Crystal  Space group  System  Method  Remark  Result
VSbO5  C2/c, No. 15  temp. 600 K  DFT (r2SCAN)  -  lattice thermal conductivity 2.4 W/(m K); isotopically pure lattice thermal conductivity 2.4 W/(m K); lattice thermal conductivity in 100 nm grains 2.2 W/(m K); lattice thermal diffusivity 0.92 mm²/s; heat capacity weighted anharmonic linewidth percent of frequency 5.3
Ti3Te4  C2/m  -  DFT (r2SCAN)  -  Curie temperature 113 K
NiPd14Pt  Amm2  -  DFT (r2SCAN)  -  field gradient Vzz (Ni) -1.17 ×10²¹ V/m²; field gradient's asymmetry (Ni) 0.75; quadrupole coupling size (Ni) 4.56 MHz; highest NQR line (Ni) 2.49 MHz; field gradient Vzz (Pt) 1.74 ×10²¹ V/m²; field gradient's asymmetry (Pt) 0.77
Ba2ZrS4(001) [I4/mmm] grown on Cu3TaSe4(100) [P-43m]  -  -  r2SCAN+rVV10  -  work of separation 0.54 J/m²; interface dipole -1.40 eV
MoMnIr6  P4/mmm, No. 123  -  r2SCAN + SOC  -  orbital moments (spins along c, Mo) 0.014 μB; orbital moments (spins along [110], Mo) -0.005 μB
La2NiPt4Ga3  P-4m2, No. 115  -  DFT (r2SCAN)  -  shear modulus 36.4 GPa; Young's modulus 100 GPa; universal anisotropy index 0.11
Sr2BN2F  Pnma  N on B's site  r2SCAN with HSE06 band edges  further charges may be stable  transition level above valence band (+2/0) 1.30 eV; transition level below conduction band (+2/0) 2.44 eV
Ba2AgSi3  Fddd, No. 70  hole-type charge carriers  r2SCAN + SOC  The undoped crystal's own electrons and holes change the coefficient by 10 μV/K or more up to 10¹⁹ per cm³ at 300 K, up to 10²⁰ at 600 K and up to 10²¹ at 900 K, and the second set's often at heavier doping and lower temperature too. Those values, of which some even have their sign reversed, hang on the gap, and on giving electrons and holes the same relaxation time. r2SCAN usually makes a gap too narrow  highest power factor over relaxation time (900 K) 13 ×10¹⁰ W/(m K² s)
Ba2Cu2O5  Pna21, No. 33  -  DFT (r2SCAN)  -  rms displacement along one axis at 298 K (Ba) 0.105 Å; rms displacement along one axis at 298 K (Cu) 0.091 Å; rms displacement along one axis at 298 K (O) 0.112 Å
ScTi3Ir4  P4/mmm, No. 123  recoil-free γ-ray resonance absorption by iridium-193  DFT (r2SCAN)  -  quadrupole splitting (Ir) 1.03 mm/s; field gradient Vzz (Ir) 6.11 ×10²¹ V/m²; field gradient's asymmetry (Ir) 0.78
Ca8In2Ge  C2/m, No. 12  -  DFT (r2SCAN)  -  field gradient Vzz (In) -8.53 ×10²¹ V/m²; field gradient's asymmetry (In) 0.67; quadrupole coupling size (In) 159 MHz; highest NQR line (In) 25.5 MHz; field gradient Vzz (Ge) -4.54 ×10²¹ V/m²; field gradient's asymmetry (Ge) 0.17
BaBi2Ga2O7  C2, No. 5  -  DFT (r2SCAN)  -  rms displacement along one axis at 0 K (Ba) 0.041 Å; rms displacement along one axis at 0 K (Bi) 0.035 Å; rms displacement along one axis at 0 K (Ga) 0.041 Å; rms displacement along one axis at 0 K (O) 0.065 Å
Au2Al2Sn  I4/mmm  -  DFT (r2SCAN)  -  field gradient Vzz (Au) -17.1 ×10²¹ V/m²; field gradient's asymmetry (Au) 0.00; quadrupole coupling size (Au) 227 MHz; highest NQR line (Au) 113 MHz
Y2IrIn  P4/mmm  193Ir Mössbauer spectrum  DFT (r2SCAN)  -  quadrupole splitting (Ir) 1.25 mm/s; field gradient Vzz (Ir) 8.11 ×10²¹ V/m²; field gradient's asymmetry (Ir) 0.00
NaC2O2  P21/c  at 300 K  DFT (r2SCAN)  -  four phonon percent of heat carrying phonons scattering 15
Ba4MgSi2N6  Fddd, No. 70  neodymium-for-barium substitution (NdBa), at (0.12, 0.12, 0.29), Wyckoff 16g, synthesis conditions most conducive to this defect  r2SCAN with HSE06 band edges  further charges may be stable  formation energy with Fermi level at valence band top (charge +1) -1.24 eV; formation energy with Fermi level at valence band top (charge 0) 1.29 eV
a-Ti0.9Sc0.1O1.95/GaN gate stack  -  -  DFT (r2SCAN)  a learned potential made the glass  insulator density 3.324 g/cm³; insulator's optical permittivity 4.482
TiIrSe4  C2/m  -  r2SCAN+rVV10  -  field gradient Vzz (Ir) 14.6 ×10²¹ V/m²; field gradient's asymmetry (Ir) 0.08
Zr4PtGa  P4/mcc, No. 124  -  DFT (r2SCAN)  -  states at the Fermi level per eV per atom of its element (Zr 4d) 0.96; states at the Fermi level per eV per atom of its element (Pt 5d) 0.17; states at the Fermi level per eV per atom of its element (Ga 4s) 0.022; states at the Fermi level per eV per atom of its element (Ga 4p) 0.35
Ti5Ru4Ir  P4/mmm, No. 123  recoil-free γ-ray resonance absorption by iridium-193  DFT (r2SCAN)  -  quadrupole splitting (Ir) -1.87 mm/s; field gradient Vzz (Ir) -12.1 ×10²¹ V/m²; field gradient's asymmetry (Ir) 0.00
PdPt2B  Cmcm  -  DFT (r2SCAN)  -  field gradient Vzz (Pt) 8.37 ×10²¹ V/m²; field gradient's asymmetry (Pt) 0.54
Mg2PtAg  Pmmm, No. 47  -  DFT (r2SCAN)  -  field gradient's asymmetry (Mg) 0.06; field gradient Vzz (Pt) -7.07 ×10²¹ V/m²; field gradient's asymmetry (Pt) 0.92
C9H10N2S2  P-1, No. 2  -  r2SCAN+rVV10 shifted to the HSE06 gap  -  Abbe number 7.7
SrCaPtAg  Amm2  -  DFT (r2SCAN)  -  field gradient Vzz (Pt) -11.0 ×10²¹ V/m²; field gradient's asymmetry (Pt) 0.34